Computed values

crystal	space group	method	result
In2VO5	Cmcm	r²SCAN+U shifted to the HSE06 gap	onset of direct absorption at 1 per μm 2.84 eV; calculated onset above band gap 0.10 eV; onset of direct absorption at 10 per μm 4.43 eV; direct absorption at 589 nm 0.00 per μm; efficiency of an ideal solar cell 0.5 μm thick by direct absorption 5.3 %
Ba2Ag5Zn3	P-4m2	DFT (r2SCAN)	unscreened plasma energy of free electrons 4.03 eV; least unscreened plasma energy over polarisations 3.40 eV; lowest plasmon 8.13 eV; plasmonic quality −ε1/ε2 at 633 nm 0.79; sunlight absorbed by an opaque piece 30 %; daylight through a 10 nm film 31 %
h-zirconium ruthenium phosphide	P6̄2m, #189	DFT (r2SCAN)	permittivity at 633 nm (ε1) 13; permittivity at 633 nm (ε2) 20
tetragonal LaBiOTe₂	P4/nmm, #129	r²SCAN+rVV10 shifted to the HSE06 gap	refractive index at 589 nm (across c) 2.24; refractive index at 589 nm (along c) 3.65
orthorhombic bromine nitrate (NO₃Br)	P2₁2₁2₁, #19	r²SCAN+rVV10	electron effective mass 0.69 electron masses
C14H8I2N4	P21/c	r²SCAN+rVV10	field gradient Vzz (I) 136 ×10²¹ V/m²; field gradient's asymmetry (I) 0.03; quadrupole coupling size (I) 2261 MHz; highest NQR line (I) 678 MHz
orthorhombic Y₅Rh₂Pt₂	Cmce, #64	DFT (r2SCAN)	states at Fermi level with spin-orbit coupling 0.51 per eV per atom; cohesive energy with spin-orbit coupling 5.56 eV/atom
orthorhombic BaLaCuTe₂Se	Cmcm, #63	r²SCAN+rVV10	electrons per atom (filled shells, Ba 5p) 6.0; band centre from the valence band top (filled shells, Ba 5p) -13.24 eV; electrons per atom (filled shells, La 5d) 2.0; electrons per atom (filled shells, La 4f) 0.2; band centre from the valence band top (filled shells, La 4f) -1.27 eV; electrons per atom (filled shells, Cu 3d) 9.8
monoclinic CsCrP₂OS₆	C2, #5	r²SCAN+rVV10	effective density of valence states at 300 K 7.8e+19 per cm³; distance to the next valence band of its spin 0.17 eV; distance to the valence top of the other spin 0.13 eV
KHg2InS4	I222	r²SCAN+rVV10	formation energy -0.7 eV per atom
cubic V₄SiSe₄S₄	F4̄3m, #216	DFT (r2SCAN)	distance to the next valence band of its spin 0.00 eV
Pb2MnV2O8(OH)	P21/m	r²SCAN+U	hole mass (along b) 1.6 m_e; hole mass (along a) 32 m_e
orthorhombic Na₂CaMgBi₂	Pmc2₁, #26	r²SCAN+SOC	valence spin splitting 9 meV; valence spin splitting coefficient α 0.64 eV Å; conduction spin splitting 0.00 meV; conduction spin splitting coefficient α 0.16 eV Å
triclinic C₁₂H₂₄CdCl₆N₄O₂	P1̄, #2	r²SCAN+rVV10	bulk modulus 20 GPa
monoclinic Pt₇In₃	C2/m, #12	DFT (r2SCAN)	plasma frequency 3.61 eV; rms Fermi velocity 4.03 ×10⁵ m/s; resistivity times mean free path 17.2 ×10⁻¹⁶ Ω m²; lowest plasma frequency 2.88 eV; highest plasma frequency 4.38 eV; resistivity times mean free path along best axis 13.7 ×10⁻¹⁶ Ω m²
ZnCrSnSe4	Imma	DFT (r2SCAN)	mean Bader basin volume (Zn) 15.8 Å³; mean Bader basin volume (Cr) 11.3 Å³; mean Bader basin volume (Sn) 18.2 Å³; mean Bader basin volume (Se) 29.5 Å³